Computed values

1. TaAg2 (Immm): DFT-HSE06 ⟨vF⟩ 6.627 10⁵ m/s
2. Sr2LaNbO6 (C2/m): evGW@r2SCAN theoretical minimum vertical band gap 5.674 eV
3. LiNbCoAl (F-43m), -2.4% uniaxial strain along [110], other dimensions held: PET-OMat-S (machine-learned potential) strain energy per atom 6.694 meV atom⁻¹, longitudinal stress in uniaxial tension (+) or compression (−) -6.840 GPa
4. C31H27NO (P1), -1.2% equibiaxial strain in (100): HSE06+D3(BJ) theoretical minimum vertical band gap 2.747 eV
5. YCu7O12 (Im-3): MACE-MPA-0 (machine-learned potential) average volume per atom 9.9 Å3/atom
6. SrFeCr2O8 (P-3m1), uniaxial strain ∥ [11-20]: -1%: DFT-PBEsol electronic density of states near the Fermi level (within about 0.4 eV) 0.256 states/eV per atom, spin polarisation near the Fermi level -97.81 %, largest atomic spin magnetic moment 3.414 Bohr magnetons, strain energy per atom 0.337 meV atom⁻¹, longitudinal stress in uniaxial tension (+) or compression (−) -0.800 GPa
7. UCo2Ge2 (I4/mmm), +2.4% equibiaxial strain in (001): DFT (LDA) net magnetic moment μ 0.47 μB per atom
8. Cu2InGaSe4 (I-4): DFT (LDA) incompressibility 33 GPa